Calculated properties

Compound	Space group	Case	experiment	Theory	Remark	Result
tetragonal SrPtSnSiGe	P4mm	superlattice with 1/1 periodicity	-	HSE06	-	atomic volume 21.5 Å3/atom
tetragonal TaNbPd	P4/mbm	superlattice with 1/1 periodicity	-	SCAN	-	calculated band gap Eg 0.00 eV
monoclinic TaMoV2C2	Pm	-	-	AM05	doubtful: it includes the strain energy of another functional's geometry	enthalpy of formation -0.46 eV/atom
hexagonal InSb2	P6/mmm	-	-	r2SCAN	-	atomic volume 28.0 Å3/atom
rhombohedral Ni5CuSb2	R-3m	-	-	BLYP	-	DOS within ~0.4 eV of EF 0.590 states/eV per atom
tetragonal PdNiSi	P4/nmm	-	-	r2SCAN+rVV10	-	enthalpy of formation -0.66 eV/atom
CrCoSi	P63/mmc	-	-	WC	-	magnetic moment 0.56 Bohr magnetons per atom
orthorhombic Cr4Fe2AlGa	Pmmm	superlattice with 1/1 periodicity	-	SOGGA	-	DOS within ~0.4 eV of EF 0.834 states/eV per atom
monoclinic ScInNb2O8	P2	superlattice with 1/1 periodicity	-	HSE06	-	calculated band gap Eg 3.86 eV
A15 trimolybdenum silicide	Pm-3n	-	-	PBEsol+SOC	-	DOS within ~0.4 eV of EF 0.496 states/eV per atom
orthorhombic CoAg2NiAl4	Pmmm	-	-	optB88-vdW	doubtful: it includes the strain energy of another functional's geometry	enthalpy of formation -0.33 eV/atom
orthorhombic Ta5V5Cu2	Pmma	superlattice with 2/2 periodicity	-	r2SCAN+SOC	-	DOS within ~0.4 eV of EF 1.127 states/eV per atom
trigonal BaGaSnH	P3m1	-	-	PET-MAD-S 1.6 (machine-learned potential)	-	atomic volume 24.1 Å3/atom
germanium phosphide	-	nanosheet	-	HSE06+D3	-	calculated lowest direct band-gap energy E_dir 3.012 eV
trigonal KNaCu2Te2	P-3m1	-	-	LC-ωPBE	-	atomic volume 25.7 Å3/atom
GaTeSiAs	-	nanosheet	-	HSE12	-	calculated lowest direct band-gap energy E_dir 2.203 eV
MgCdTeSe	P4/mmm	1 + 1 superlattice	-	r2SCAN	-	atomic volume 24.7 Å3/atom
monoclinic VWIr4	P2/m	superlattice with 1/1 periodicity	-	r2SCAN	-	enthalpy of formation -0.33 eV/atom
monoclinic TiGeO4	P21	superlattice with 4/4 periodicity	-	PBEsol	-	electron effective mass m* 1.02 mₑ
monoclinic Sr2Y2CuAgSeSTe4	Cm	superlattice with 2/2 periodicity	-	PBEsol	-	atomic volume 26.5 Å3/atom
tetragonal Li2TaNbFe2Sn2	P-4m2	superlattice with 1/1 periodicity	-	MACE-MPA-0 (machine-learned potential)	-	atomic volume 14.1 Å3/atom
TaNbCSe2	-	nanosheet, bilayer, 180° twist, Se on top of C	-	v2-sregTM	doubtful	work function 5.15 eV
rhombohedral silver indium selenide	R3m	-	AgInSe2 (I-42d): formation enthalpy -241.8 kJ/mol	PBEsol	-	enthalpy of formation -0.31 eV/atom
ZrNi2Si2	I4/mmm	-	-	MACE-MPA-0 (machine-learned potential)	-	enthalpy of formation -0.83 eV/atom